Calculated properties

WRh5 in Cmmm, orthorhombic by revTPSS -> V/N 13.8 Å3/atom
SrTe2 in I4/mcm, tetragonal by DFT-r2SCAN -> weighted surface energy of the Wulff shape 0.42 J/m2, fraction of the Wulff shape covered by the predominant {hkl} family 56 %, degree of flatness of the equilibrium particle shape 1.151, Wulff shape elongation 1, Wulff crystal sphericity 0.93, formation energy of a 5-nanometer particle -1.219 eV atom⁻¹
SrPt4Bi12 in Im-3, cubic by r2SCAN+rVV10 -> V/N 28.8 Å3/atom
orthorhombic dicalcium silicide in Pnma, orthorhombic by r2SCAN+rVV10 -> crystallographic density Dx 2.20 g cm⁻³, energy relative to competing phases -44 meV per atom, cohesive energy 3.64 eV atom⁻¹; vs measured: density 2.17 g/cm³ (PbCl2 type)
Ba3Nb4O12 in Im-3m, cubic, (310) surface plane by DFT-r2SCAN -> γ_surf 1.19 J/m2
Ti2Zn2In in P4/m, tetragonal by r2SCAN+rVV10 -> formation energy from the elements -0.20 eV atom⁻¹
B16TeSe15 in Cm, monoclinic by r2SCAN+D4 -> K0 47 GPa
orthorhombic LuGaO3 by r2SCAN+U -> formation energy from the elements -3.06 eV atom⁻¹
Tl2Re3Se6 in C2/c, monoclinic by r2SCAN+rVV10 -> K0 44 GPa
hcp scandium in P6_3/mmc, hexagonal, (0001) surface plane by DFT-r2SCAN -> work function φ 3.76 eV; vs measured: Sc (hcp, P63/mmc): work function 3.5 eV
Cu8AlSi2 in Immm, orthorhombic, (110) surface plane by DFT-r2SCAN -> γ_surf 1.40 J/m2
Ca3Al2P4 in C2/c, monoclinic by DFT-HSE06 -> theoretical smallest valence-to-conduction band separation at the same k-point 1.90 eV
Y6Sb5Te in C2/m, monoclinic, (10-1) surface plane by r2SCAN+rVV10 -> work function φ 3.67 eV
Ac3Pt8Au in R3m by DFT-r2SCAN -> V/N 20.3 Å3/atom
RbAs3O8 in C2/c, monoclinic by DFT-HSE06 -> formation energy from the elements -1.34 eV atom⁻¹
Ta11O2 in P1, triclinic by DFT-r2SCAN -> V/N 16.1 Å3/atom